Calculated properties

Q: What does r2SCAN-D4//ωB97X-D3(BJ) give for the gas-phase ligand exchange VOCl3 + BH3 → VH(O)Cl2 + BH2Cl (remark: not checked against measurements)?
A: The singlet TS enthalpy at 298 K with respect to the isolated reactants (step 1 of 2) is -21.8 kJ mol⁻¹.

Task: estimate the r2SCAN+rVV10 result for the reaction Si-O + HF → Si-F + H-O of one molecule with one Si-O bond in amorphous SiOₓ with x = 1.75 (modelled as Si40O70) (at one 1.63 Å bond picked for a low transition state, with the attacked Si bonded to 4 O, and the leaving O to 2 Si at an angle of 119° to the bond) (remark: this method missed its lab check on reaction energies; the glass is a bond-switching model; the attacked bond doesn't fully break).
Answer: reaction free energy (25 °C, 1 bar of each gas) 0.40 eV, reaction free energy (400 °C, 1 bar of each gas) 0.97 eV and reaction free energy (900 °C, 1 bar of each gas) 1.72 eV

Task: estimate the DFT (r2SCAN) result for O at an interstitial site neighboring F at an interstitial site (O_i–F_i) in 4H-SiC (4H polytype, charge +1, on the C site with 4 Si at 1.88 to 1.90 Å, atom: O with 1 C at 1.40 Å and 2 Si at 1.74 to 1.86 Å, part of the defect).
Answer: ground-state Bader charge of O -1.48 e

Task: estimate the ωB97M(2)//PBE0-D3(BJ) result for the gas-phase reaction ZnCl(OAc) → ZnCl + OAc (remark: not checked against measurements).
Answer: BDE_298 431.0 kJ mol⁻¹

Task: estimate the DFT (r2SCAN) result for an O atom (bonded to 3 In; 1.85 Å from the defect) at interstitial H (charge +1; as a hydroxyl; nearest metals In at 2.6 Å, Zn at 2.6 Å, In at 2.7 Å, In at 3.1 Å and In at 3.2 Å) in amorphous In-Zn oxide (In:Zn = 2:1) (remark: not checked against measurements; a learned potential made the glass; includes a lasting rearrangement of the glass; without the cell's charged background, about 0.2 eV higher per unit of positive charge; with the core hole its sign may differ).
Answer: O 1s XPS binding energy shift (initial-state approximation) referenced to the mean of all O sites in the defect-free film 0.34 eV and defect-induced initial-state shift in the O 1s binding energy of the same atom 0.23 eV

Q: What does DFT (r2SCAN) give for an O atom (neighbours Zn at 1.95 Å (which has 4 O), Zn at 2.15 Å (4 O), In at 2.15 Å (5 O), In at 2.26 Å (5 O); 2.6 Å from the defect) at an O vacancy holding one H (charge +1; as H on metal; the missing O was bonded to 1 In and 3 Zn; nearest metals Zn at 2.0 Å, In at 2.1 Å, Zn at 2.4 Å, Zn at 2.5 Å and Zn at 3.4 Å) in amorphous In-Ga-Zn oxide (In:Ga:Zn = 3:1:2) (remark: not checked against measurements; a learned potential made the glass; without the cell's charged background, about 0.2 eV higher per unit of positive charge; with the core hole its sign may differ)?
A: The O 1s XPS binding energy shift (initial-state approximation) referenced to the mean of all O sites in the defect-free film is 0.24 eV and the defect-induced initial-state shift in the O 1s binding energy of the same atom is 0.56 eV.

Task: estimate the rev-vdW-DF2//r2SCAN+rVV10 result for the etch reaction HfF4(s) + 2 HNMe2(g) → HfF2(NMe2)2(g) + 2 HF(g) of bulk HfF4 (C2/c) (remark: only r2SCAN+rVV10 has a lab check's verdict).
Answer: overall reaction energy per atom removed 4.14 eV

Task: estimate the DFT (r2SCAN) result for an isolated 1.24 nm thick (110) slab of CoSi (P213, No. 198) (24 atomic planes, top and bottom surfaces Si-terminated, each truncated 0.58 Å outside the adjacent Co/Si plane) (remark: not checked against measurements; magnetic here, unlike the bulk, perhaps spuriously).
Answer: energy ΔE above the bulk crystalline phase (T = 0 K) 0.222 eV per atom and excess energy per unit nominal surface area at 0 K 2.09 J/m²

Task: estimate the transition-state theory with Eckart tunneling on ωB97M-V//ωB97X-D3(BJ) result for the homogeneous gas reaction SiCl(CH3)3 + H → SiCl(CH2)(CH3)2 + H2 (abstraction by H).
Answer: log10 of the bimolecular rate constant in cm³/(molecule·s) at 100 °C (high-pressure limit) -15.7, log10 of the bimolecular rate constant in cm³/(molecule·s) at 200 °C (high-pressure limit) -14.7, log10 of the bimolecular rate constant in cm³/(molecule·s) at 300 °C (high-pressure limit) -13.9 and log10 of the bimolecular rate constant in cm³/(molecule·s) at 400 °C (high-pressure limit) -13.4

Q: What does r2SCAN on r2SCAN+rVV10 geometries give for a C atom (in C4H12NSi; bonded to 3 H and Si; C-Si 1.90 Å) of reacted SiMe3(NMe2) (split into C4H12NSi (on Mo) and CH3 (on Mo)) on bare Mo(110) (coverage 0.89 per nm²) (remark: other products may be lower)?
A: The Bader charge on C in the ground state is -0.64 e, the net Bader charge of the core-ionized carbon atom, core-hole charge included is -1.35 e and the ΔN_Bader of the adsorbate (core-hole state minus ground state, overestimates charge transfer) is 0.67.

Q: What does transition-state theory on rev-vdW-DF2//r2SCAN+rVV10 give for the reaction NH3(g) + H* → NH2* + H2(g) (exchange with a surface group; the molecule's H atom bonds to the surface group's H atom, and the rest of the molecule stays on the surface) at a surface Ga atom on H-covered GaN(0001) (H on three top atoms in four, 1.05 nm² cell) (remark: not checked against measurements)?
A: The log rate (base 10, s⁻¹ per free site) with the gas at 1 Torr as the initial state, at 700 °C is 4.6, the log rate (base 10, s⁻¹ per free site) with the gas at 1 Torr as the initial state, at 900 °C is 4.6, the log rate (base 10, s⁻¹ per free site) with the gas at 1 Torr as the initial state, at 1100 °C is 4.6, the log10 of the surface reaction rate constant in s⁻¹, starting from the adsorbed state, at 700 °C is 6.3, the log10 of the surface reaction rate constant in s⁻¹, starting from the adsorbed state, at 900 °C is 7.6 and the log10 of the surface reaction rate constant in s⁻¹, starting from the adsorbed state, at 1100 °C is 8.6.

Task: estimate the HSE06 on r2SCAN+rVV10 geometries result for B1-phase AlN with Zn occupying 8.33% and Si occupying 8.33% of cation sites (cell and ions relaxed to zero stress, single Al40Zn4Si4N48 SQS cell) (remark: the same calculation in r2SCAN+rVV10 missed its lab check).
Answer: energy relative to the wurtzite phase 371.9 meV per formula unit